According to transition-state theory on RPBE with r²SCAN+rVV10's prefactor, a single In adatom on Ag(100) (remark: the same calculation in r2SCAN+rVV10 missed its lab check on barriers; the prefactor is assumed, and may be tenfold off) has a rate per path of exchange with a surface atom (25 °C) of 120000 s⁻¹, a rate per path of exchange with a surface atom (100 °C) of 3.4e+06 s⁻¹, a rate per path of exchange with a surface atom (250 °C) of 1.6e+08 s⁻¹ and a rate per path of exchange with a surface atom (400 °C) of 1.3e+09 s⁻¹.
According to transition-state theory on RPBE with r²SCAN+rVV10's prefactor, a lone In ad-atom on Cu(100) (remark: the same calculation in r2SCAN+rVV10 missed its lab check on barriers; the prefactor is assumed, and may be tenfold off) has a rate per path of exchange with a surface atom (25 °C) of 0.19 s⁻¹, a rate per path of exchange with a surface atom (100 °C) of 78 s⁻¹, a rate per path of exchange with a surface atom (250 °C) of 77000 s⁻¹ and a rate per path of exchange with a surface atom (400 °C) of 3.5e+06 s⁻¹.
At the transition-state theory on r²SCAN+rVV10 with PBEsol's prefactor level, the Co monomer on Mo(110) with a quarter of the first-layer atoms replaced by Cr (remark: not checked against measurements; functionals disagree on its spin; the added element's arrangement is assumed; the prefactor is assumed, and may be tenfold off) shows a rate per path of exchange with a surface atom (25 °C) of 5.7e-19 s⁻¹, a rate per path of exchange with a surface atom (100 °C) of 8.1e-13 s⁻¹, a rate per path of exchange with a surface atom (250 °C) of 8.3e-06 s⁻¹ and a rate per path of exchange with a surface atom (400 °C) of 0.063 s⁻¹.